Calculated properties

| compound | space group | functional | result |
|---|---|---|---|
| Cd1 In1 Rh2 | #225 | r2SCAN meta-GGA | orbital-resolved DOS at E_F for Rh 4d (eV⁻¹ per Rh atom) 0.59; orbital-resolved DOS at E_F for Cd 4d (eV⁻¹ per Cd atom) 0.013; orbital-resolved DOS at E_F for In 5s (eV⁻¹ per In atom) 0.030; orbital-resolved DOS at E_F for In 5p (eV⁻¹ per In atom) 0.13 |
| Fe4 Mn1 | #69 | r2SCAN meta-GGA | orbital-resolved DOS at E_F for Mn 3d (eV⁻¹ per Mn atom) 0.85; orbital-resolved DOS at E_F for Fe 3d (eV⁻¹ per Fe atom) 0.61 |
| In1 Mg1 Sr1 | #129 | r2SCAN meta-GGA | orbital-resolved DOS at E_F for Sr 4d (eV⁻¹ per Sr atom) 0.48; orbital-resolved DOS at E_F for In 5s (eV⁻¹ per In atom) 0.023; orbital-resolved DOS at E_F for In 5p (eV⁻¹ per In atom) 1.03 |
| Ir2 O12 Sr6 Ti1 | #12 | r2SCAN meta-GGA | orbital-resolved DOS at E_F for Sr 4d (eV⁻¹ per Sr atom) 0.016; orbital-resolved DOS at E_F for Ti 3d (eV⁻¹ per Ti atom) 0.072; orbital-resolved DOS at E_F for Ir 5d (eV⁻¹ per Ir atom) 0.68; orbital-resolved DOS at E_F for O 2p (eV⁻¹ per O atom) 0.076 |